Simulation summary

## CaZn3Al (I4mm)
r2SCAN+rVV10 results
average DOS within approximately ±0.4 eV of the Fermi level: 0.390 states/eV per atom

## CrHfCN (P3m1), neutral Cr vacancy (site 3 of 3), 48-atom cell
MS-PBEl results
average DOS within approximately ±0.4 eV of the Fermi level: 0.237 states/eV per atom
electron spin polarization in an energy window around E<sub>F</sub>: 62.88 %
total magnetization of the cell: 27.45 Bohr magnetons
max. atomic spin moment m<sub>s</sub>: 2.743 Bohr magnetons

## Ti<sub>4</sub>TaV<sub>3</sub>Si<sub>8</sub> (Pmm2)
r2SCAN results
average DOS within approximately ±0.4 eV of the Fermi level: 0.562 states/eV per atom

## Mo<sub>2</sub>AsP (P-6m2)
r2SCAN+D3(BJ)-ATM results
average DOS within approximately ±0.4 eV of the Fermi level: 0.413 states/eV per atom

## W<sub>3</sub>Ag (Pm-3m), neutral tungsten vacancy (VW), periodic cell with 32 atoms
MS2 results
average DOS within approximately ±0.4 eV of the Fermi level: 0.641 states/eV per atom

## Co<sub>2</sub>PtNi<sub>2</sub>Al<sub>5</sub> (P4mm), neutral platinum-on-aluminum antisite defect (PtAl) (next to 5 Al, 4 Ni and 4 Pt), periodic cell with 40 atoms
LAK results
average DOS within approximately ±0.4 eV of the Fermi level: 0.457 states/eV per atom

## θ-MnN, copper atom occupying a manganese lattice site (CuMn), 1-in-16 replacement
r2SCAN results
average DOS within approximately ±0.4 eV of the Fermi level: 0.288 states/eV per atom
electron spin polarization in an energy window around E<sub>F</sub>: -1.52 %
total magnetization of the cell: 4.547 Bohr magnetons
max. atomic spin moment m<sub>s</sub>: 3.459 Bohr magnetons

## CaIn<sub>2</sub>SnTe<sub>4</sub> (P2/m), neutral native calcium interstitial (Ca<sub>i</sub>), periodic cell with 32 atoms
HSE06 results
average DOS within approximately ±0.4 eV of the Fermi level: 0.309 states/eV per atom

## MoN (P3m1), boron atom occupying a nitrogen lattice site (BN), 1-in-18 replacement
PBEsol results
average DOS within approximately ±0.4 eV of the Fermi level: 0.504 states/eV per atom

## ScCo<sub>4</sub>Zn (F-43m), aluminum atom occupying a zinc lattice site (AlZn), 1-in-4 replacement
BEEF-vdW results
average DOS within approximately ±0.4 eV of the Fermi level: 1.126 states/eV per atom
electron spin polarization in an energy window around E<sub>F</sub>: -58.52 %
total magnetization of the cell: 18.2 Bohr magnetons
max. atomic spin moment m<sub>s</sub>: 1.300 Bohr magnetons

## CaAg<sub>5</sub> (F-43m)
r2SCAN results
average DOS within approximately ±0.4 eV of the Fermi level: 0.376 states/eV per atom

## TiNb<sub>3</sub>C<sub>2</sub>N<sub>2</sub> (R3m), selenium atom occupying a carbon lattice site (SeC) (next to 3 Nb and 3 Ti), 1-in-8 replacement
OFR2 results
average DOS within approximately ±0.4 eV of the Fermi level: 0.398 states/eV per atom

## LiRhGa2 (Fm-3m)
PBEsol results
average DOS within approximately ±0.4 eV of the Fermi level: 0.385 states/eV per atom

## Ti<sub>2</sub>FeIr (P4/mmm), neutral iron vacancy (VFe), periodic cell with 32 atoms
PBEsol results
average DOS within approximately ±0.4 eV of the Fermi level: 0.781 states/eV per atom
electron spin polarization in an energy window around E<sub>F</sub>: 21.04 %
total magnetization of the cell: 2.582 Bohr magnetons
max. atomic spin moment m<sub>s</sub>: 0.929 Bohr magnetons

## RuPt<sub>9</sub>Pd<sub>2</sub> (P4/mmm)
HSE06 results
average DOS within approximately ±0.4 eV of the Fermi level: 1.065 states/eV per atom

## Pt<sub>4</sub>GeSi (P4/mmm), indium atom occupying a germanium lattice site (InGe), 1-in-4 replacement
r2SCAN results
average DOS within approximately ±0.4 eV of the Fermi level: 0.277 states/eV per atom

## V<sub>6</sub>IrGe (Pm-3), aluminum atom occupying a germanium lattice site (Al<sub>Ge</sub>), 1-in-4 replacement
HSE06 results
average DOS within approximately ±0.4 eV of the Fermi level: 0.648 states/eV per atom

## Ti<sub>5</sub>GeSi<sub>2</sub> (Fmmm)
PBEsol results
average DOS within approximately ±0.4 eV of the Fermi level: 0.998 states/eV per atom

## Zr<sub>4</sub>CuC<sub>2</sub>N (R-3m), neutral carbon-on-nitrogen antisite defect (CN), periodic cell with 32 atoms
HSE06 results
average DOS within approximately ±0.4 eV of the Fermi level: 0.368 states/eV per atom

## TiWB<sub>2</sub> (Amm2), neutral tungsten-on-titanium antisite defect (WTi), periodic cell with 28 atoms
PBEsol results
average DOS within approximately ±0.4 eV of the Fermi level: 0.274 states/eV per atom

## TiNbCoSi<sub>2</sub> (C2/m)
PBEsol results
average DOS within approximately ±0.4 eV of the Fermi level: 0.626 states/eV per atom

## Zr<sub>3</sub>Ta<sub>2</sub>Ge<sub>3</sub> (P6<sub>3</sub>/mcm), yttrium atom occupying a zirconium lattice site (YZr), 1-in-12 replacement
PBEsol results
average DOS within approximately ±0.4 eV of the Fermi level: 0.552 states/eV per atom

## K<sub>3</sub>ZrTa<sub>2</sub>O<sub>9</sub> (P-3m1), neutral tantalum vacancy (VTa), periodic cell with 30 atoms
PBEsol results
average DOS within approximately ±0.4 eV of the Fermi level: 0.380 states/eV per atom

## Ca2Cu4ZnSi3 (P-4m2), neutral Cu-on-Si antisite (4-fold site), 30-atom cell
r2SCAN results
average DOS within approximately ±0.4 eV of the Fermi level: 0.401 states/eV per atom